| crystal | space group | system | method | theoretical electronic band gap [eV] | lab value |
|---|---|---|---|---|---|
| 2H-YCuO₂ | - | - | HSE06 hybrid DFT | 3.95 | YCuO2 (phase not stated): optical gap 3.5 eV |
| orthorhombic Ca₃Sn₄S₇ | Imm2, orthorhombic | - | r2SCAN+rVV10 | 0.84 | - |
| orthorhombic Zr₅Ge₂Si | Cmcm, orthorhombic | - | r2SCAN meta-GGA | 0.00 | - |
| trigonal RbHf₂N₃ | P-3m1, trigonal | - | r2SCAN+rVV10 | 1.90 | - |
| orthorhombic Ca₅Y₂S₈ | Immm, orthorhombic | - | r2SCAN meta-GGA | 2.24 | - |
| tetragonal Rb₆Sr₃P₄S₁₆ | I-4, tetragonal | spin polarization neglected | r2SCAN+rVV10 | 3.05 | - |
| monoclinic TlBO₃ | C2/c, monoclinic | - | HSE06 hybrid DFT | 2.58 | - |
| rhombohedral NaYO₂ | R-3m, rhombohedral | - | an optimally tuned hybrid with spin-orbit coupling | 7.10 | - |
| KAs4O6I | P6/mmm | - | HSE06 hybrid DFT | 3.60 | - |
| orthorhombic CuN₃ | Cmcm, orthorhombic | - | HSE06 hybrid DFT | 2.17 | CuN3 (I41/a): band gap 4.17 eV |
| trigonal MgI | P-3m1, trigonal | - | DD-RSH-CAM with spin-orbit coupling | 2.04 | - |
| gamma-MgH₂ | - | - | HSE06 hybrid DFT | 4.73 | - |
| cubic spinel ZnAl₂S₄ | - | start: r²SCAN | GW (G₀W₀@r2SCAN) | 3.97 | band gap 3.42 eV (spinel) |
| orthorhombic CuBSeS | Pna2₁, orthorhombic | - | HSE06 hybrid DFT | 2.86 | - |
| cubic IrPS | P2₁3, cubic | - | r2SCAN meta-GGA | 2.10 | - |
| NaYTe2 | R-3m | - | HSE06 hybrid DFT | 1.86 | - |
| orthorhombic Li₄IrRe₃O₈F₁₆ | Pmm2, orthorhombic | - | r2SCAN+rVV10 | 1.11 | - |
| orthorhombic Zn(OH)₂ | Cmc2₁, orthorhombic | - | an optimally tuned hybrid with spin-orbit coupling | 5.80 | - |
| monoclinic Cu₂AlTeI₃ | Cm, monoclinic | - | HSE06+D3 | 2.52 | - |
| cubic perovskite SrHfS₃ | - | - | HSE06 hybrid DFT | 1.42 | - |
| monoclinic HfS₃ | P2₁/m, monoclinic | - | HSE06 hybrid DFT | 1.97 | optical gap 2.8 eV (ZrSe3 type, optical absorption) |
| K2ZrF6 | Pmn21 | - | r2SCAN meta-GGA | 7.01 | - |
| orthorhombic WMo₂S₆ | Cmcm, orthorhombic | - | HSE06 hybrid DFT | 1.43 | - |
| tetragonal HfCl₂F₂ | I4/mmm, tetragonal | - | HSE06 hybrid DFT | 4.68 | - |
| monoclinic CsRbLi₂O₂ | C2/m, monoclinic | - | HSE06 hybrid DFT | 3.77 | - |
| orthorhombic HfP₂ | Pnma, orthorhombic | - | r2SCAN meta-GGA | 0.00 | - |
| cubic SnWO₄ | P2₁3, cubic | start: r²SCAN | GW (G₀W₀@r2SCAN) | 5.72 | band gap 2.6 eV (β, cubic) |
| Ti4Ni4Si7 | I4/mmm | - | r2SCAN meta-GGA | 0.00 | - |
| KAuF6 | R-3m | - | HSE06 hybrid DFT | 4.32 | - |
| ScPSe | Pnma | - | HSE06 hybrid DFT | 0.00 | - |
| cubic Ba₂PbHfO₆ | Fm-3m, cubic | - | HSE06 hybrid DFT | 3.86 | - |
| Li2MgS2 | P-3m1 | - | HSE06 hybrid DFT | 4.63 | - |